Computed values

r2SCAN+rVV10//rev-vdW-DF2 predicts that oxygen-assisted abstraction Rh(CH2CHCH2)(CO)2* + O* → Rh(CH2CHCH2)(CO)* + CO2* on Rh(211) precovered with 7.5 O per nm² (1.07 nm² of surface per periodic cell) (remark: the same calculation in rev-vdW-DF2 missed its lab check on clean surfaces' barriers; the layer rearranges into a higher form than its reference, and a lower one may exist; the barrier may be too low, as DFT didn't follow the whole path; DFT didn't follow the whole path; the slab's lower magnetic state isn't used) has an E_act vs. separately adsorbed reactants of 1.45 eV. r2SCAN+rVV10//rev-vdW-DF2 gives the reaction Ir(MeCp)(cod)* + O* → Ir(MeCp)* + cyclo[CH(O)CH2CH2CHCHCH2CH2CH]* on Ir(100) (cod: 1,5-cyclooctadiene) (remark: the same calculation in rev-vdW-DF2 missed its lab check; the path may rise further; only an estimate, as no saddle converged; further bonds break past the saddle) an E_act vs. separately adsorbed reactants of 2.49 eV. r2SCAN+rVV10//rev-vdW-DF2 predicts that the reaction MoCl4* + SiI3* → MoCl3* + SiClI3* on Si-terminated hexagonal MoSi2(10-11) (remark: the same calculation in rev-vdW-DF2 missed its lab check; the surface itself rearranges; an adsorbate has partly split; a lower path, on which other bonds change too, may exist) has an E_act vs. separately adsorbed reactants of 1.81 eV. RPBE//rev-vdW-DF2 gives the reaction Ru(cymene)(chd)* + O* → Ru(cymene)* + cyclo[CH(O)CH2CH2CHCHCH]* on Ru(10-15) (chd: 1,3-cyclohexadiene, cymene: p-cymene) (remark: an adsorbate's ring lies on the surface, and has nearly left its metal; the barrier may be far too high, as the path may not begin at the reactant's lowest pose; only an estimate, as no saddle converged) an E_act vs. separately adsorbed reactants of 1.31 eV. r2SCAN+rVV10//rev-vdW-DF2 predicts that the reaction Pt(CH3)2(CO)2* + O* → Pt(CH3)2(CO)* + CO2* on the Pt(111) surface (remark: the same calculation in rev-vdW-DF2 missed its lab check) has an E_act vs. separately adsorbed reactants of 1.04 eV.